DFT results

formula; system; functional; remark; transition level above valence band of 4H-SiC (0/-1) [eV]
substitutional boron on the carbon site in the vicinity of the polar-face 4H-SiC/SiO2 interface; 3.8 Å into the 4H-SiC from interface 1, the Si face, (0001), of 4H-SiC against SiO2; r²SCAN; "one site in one model; the same calculation in HSE06 missed its lab check"; 0.39